Computed values

Task: estimate the r2SCAN+rVV10 result for the reaction O-Co(C5H5)* + H2O2 → O-Co(OOH)* + CpH (co-reactant's ligand exchange; following O-H* + CoCp2 → O-Co(C5H5)* + CpH; the grafted Co is bonded to one O and one OH of the surface) on low-cristobalite SiO₂(101) with 4.9 single silanol groups per square nanometre (surface supercell of 1.63 nm²) (remark: the reference surface isn't in its lowest form; the reference surface relaxed to a lower form; the surface rearranged as it relaxed).
Answer: Co–O distance for the bond formed in the reaction, in the product 1.81 angstrom